Relaxed structures from a DFT study of interstitial H at the coherent twin boundary on (111) in Au (Fm-3m)

They can include metastable forms, forms that only their symmetry keeps from distorting, and reference structures, such as a clean host or a free molecule. Many lattices were held, and may come from another functional. Learned potentials proposed many of the starting structures, and made any amorphous part.

A periodic cell with the fault and a point defect at one site (168 Au and 1 H atoms), relaxed in r2SCAN:
169
Lattice="8.7537 -5.054 0 0 10.108 0 0 0 33.4169" pbc="T T T"
Au 5.836 -3.354 2.347
Au 1.459 -0.827 2.347
Au 4.377 -0.827 2.347
Au 7.295 -0.826 2.347
Au 0 1.701 2.347
Au 2.918 1.701 2.347
Au 5.836 1.701 2.347
Au 1.459 4.228 2.347
Au 4.377 4.228 2.347
Au 7.295 4.228 2.347
Au 0 6.754 2.347
Au 2.918 6.754 2.347
Au 7.294 -4.198 4.729
Au 2.918 -1.673 4.727
Au 5.836 -1.672 4.728
Au 8.752 -1.671 4.729
Au 1.458 0.856 4.727
Au 4.378 0.856 4.727
Au 7.296 0.856 4.729
Au 2.918 3.383 4.727
Au 5.837 3.383 4.729
Au 1.459 5.908 4.729
Au 4.377 5.908 4.729
Au 0 8.436 4.728
Au 8.753 -5.043 7.118
Au 4.378 -2.516 7.118
Au 7.296 -2.516 7.124
Au 2.918 0.012 7.115
Au 5.837 0.011 7.118
Au 1.459 2.541 7.118
Au 4.377 2.541 7.118
Au 7.294 2.538 7.124
Au 0 5.066 7.125
Au 2.918 5.067 7.124
Au 5.836 5.066 7.125
Au 1.458 7.592 7.118
Au 7.297 -4.204 9.517
Au 2.918 -1.676 9.503
Au 5.841 -1.677 9.51
Au 1.457 0.854 9.503
Au 4.379 0.854 9.503
Au 7.293 0.85 9.517
Au 0.003 3.379 9.517
Au 2.918 3.385 9.512
Au 5.833 3.379 9.517
Au 8.749 3.377 9.51
Au 1.458 5.91 9.516
Au 4.378 5.91 9.516
Au 5.842 -3.364 11.898
Au 4.391 -0.842 11.869
Au 7.3 -0.837 11.899
Au 0.003 1.692 11.902
Au 2.918 1.709 11.871
Au 5.833 1.692 11.902
Au 8.748 1.69 11.898
Au 1.459 4.227 11.899
Au 4.377 4.227 11.899
Au 7.289 4.217 11.899
Au 2.918 6.75 11.901
Au 1.445 9.266 11.869
Au 2.918 0.002 14.168
Au 8.751 -5.046 14.283
Au 4.379 -2.528 14.283
Au 7.291 -2.518 14.288
Au 5.839 0.008 14.283
Au 1.458 2.535 14.285
Au 4.378 2.535 14.285
Au 7.299 2.536 14.288
Au -0.001 5.059 14.282
Au 2.918 5.054 14.288
Au 5.837 5.059 14.282
Au 1.457 7.58 14.283
H 2.918 0.008 16.062
Au 7.274 -4.2 16.678
Au 5.831 -1.677 16.678
Au 8.737 -1.663 16.678
Au 1.374 0.898 16.716
Au 4.462 0.898 16.716
Au 7.316 0.854 16.678
Au 2.918 3.371 16.679
Au 5.853 3.391 16.678
Au 1.453 5.879 16.678
Au 4.383 5.879 16.678
Au 2.918 8.33 16.715
Au 0.005 8.431 16.678
Au 5.825 -3.363 19.069
Au 8.735 -3.356 19.088
Au 1.459 -0.839 19.078
Au 4.377 -0.839 19.078
Au 7.288 -0.831 19.07
Au 2.918 1.689 19.08
Au 5.855 1.698 19.088
Au 1.455 4.204 19.07
Au 4.381 4.204 19.07
Au 7.302 4.223 19.07
Au 0.011 6.745 19.069
Au 2.918 6.721 19.087
Au 8.753 -5.049 21.46
Au 4.375 -2.526 21.46
Au 7.289 -2.521 21.453
Au 2.918 0.002 21.455
Au 5.837 0.005 21.46
Au 1.456 2.529 21.46
Au 4.38 2.529 21.46
Au 7.301 2.533 21.453
Au 0 5.057 21.451
Au 2.918 5.05 21.453
Au 5.836 5.057 21.451
Au 1.461 7.582 21.46
Au 7.293 -4.207 23.847
Au 2.918 -1.68 23.85
Au 5.836 -1.681 23.847
Au 8.753 -1.681 23.846
Au 1.459 0.846 23.849
Au 4.377 0.846 23.849
Au 7.296 0.847 23.847
Au 2.918 3.374 23.847
Au 5.837 3.373 23.846
Au 1.459 5.899 23.847
Au 4.377 5.899 23.847
Au 0 8.427 23.847
Au 4.377 -2.52 26.239
Au 7.295 -2.519 26.238
Au -0.001 0.008 26.238
Au 2.918 0.008 26.24
Au 5.837 0.008 26.238
Au 1.459 2.535 26.238
Au 4.377 2.535 26.238
Au 7.294 2.535 26.238
Au 0 5.062 26.239
Au 2.918 5.062 26.238
Au 5.836 5.062 26.239
Au 1.459 7.588 26.239
Au 5.837 -3.358 28.62
Au 1.458 -0.831 28.619
Au 4.378 -0.831 28.619
Au 7.296 -0.832 28.62
Au 0.001 1.696 28.619
Au 2.918 1.697 28.619
Au 5.835 1.696 28.619
Au 8.753 1.696 28.62
Au 1.46 4.224 28.619
Au 4.376 4.224 28.619
Au 7.294 4.222 28.62
Au 2.918 6.751 28.619
Au 7.295 -4.197 31.001
Au 2.918 -1.67 31.001
Au 5.835 -1.67 31.001
Au 1.459 0.857 31
Au 4.377 0.857 31
Au 7.295 0.857 31.001
Au 0 3.384 31.001
Au 2.918 3.383 31.001
Au 5.836 3.384 31.001
Au 1.459 5.911 31.001
Au 4.377 5.911 31.001
Au 0.001 8.438 31.001
Au 4.377 -2.509 33.382
Au 7.294 -2.509 33.382
Au 0 0.018 33.382
Au 2.918 0.017 33.383
Au 5.836 0.018 33.382
Au 1.459 2.544 33.382
Au 4.377 2.544 33.382
Au 7.295 2.545 33.382
Au 0 5.071 33.382
Au 2.918 5.071 33.382
Au 5.836 5.071 33.382
Au 1.459 7.599 33.382
